Simulation summary

We ran HISS on the (110) facet of Ba₃MgAg₂ (P4/mmm) (8.6 Å thick film) and found that its workfunction is 2.44 eV.
When the (100) facet of CoNiInSb (P2₁) (19.4 Å thick film) is calculated with DFT (r2SCAN), the workfunction is 4.44 eV.
When the (100) facet of SrHg₂In₂ (I4/mmm) (4.6 Å thick film) is calculated with DFT (PBEsol), the workfunction is 3.98 eV.
We ran DFT (PBEsol) on the (100) surface of PtPd5 (C2/m) (9.0 Å film) and found that its workfunction is 5.45 eV.